First-principles data

HSE06 hybrid DFT run on Zn₆Mg₂Se₃STe₄ (space group Fmm2) finished: mean nearest-neighbour (NN) distance of sulfur for a coordination number of 4 = 2.412 Å
r2SCAN meta-GGA run on Li2MgSnSe2S2 (space group Pc) finished: mean nearest-neighbour (NN) distance of sulfur for a coordination number of 4 = 2.433 Å, mean nearest-neighbour (NN) distance of selenium for a coordination number of 4 = 2.568 Å
HSE06 hybrid DFT run on Cd₄OSe₂S (space group Pc) finished: mean nearest-neighbour (NN) distance of sulfur for a coordination number of 4 = 2.551 Å, mean nearest-neighbour (NN) distance of selenium for a coordination number of 4 = 2.662 Å
r2SCAN meta-GGA run on GaAgSeSO₈ (space group Cm) finished: mean nearest-neighbour (NN) distance of sulfur for a coordination number of 4 = 1.479 Å
r2SCAN meta-GGA run on Ag₃TeSeS₂F (space group Cm) finished: mean nearest-neighbour (NN) distance of sulfur for a coordination number of 4 = 2.486 Å, mean nearest-neighbour (NN) distance of selenium for a coordination number of 4 = 2.656 Å
r2SCAN meta-GGA run on lanarkite (Pb₂SO₅) finished: mean nearest-neighbour (NN) distance of sulfur for a coordination number of 4 = 1.486 Å
DFT (PBEsol) run on Ga₃Cu₃S₄O₂ (space group P1̄) finished: mean nearest-neighbour (NN) distance of sulfur for a coordination number of 4 = 2.343 Å
r2SCAN meta-GGA run on Sc₈Te₃S₅Se₂ (space group P1) finished: mean nearest-neighbour (NN) distance of sulfur for a coordination number of 4 = 2.618 Å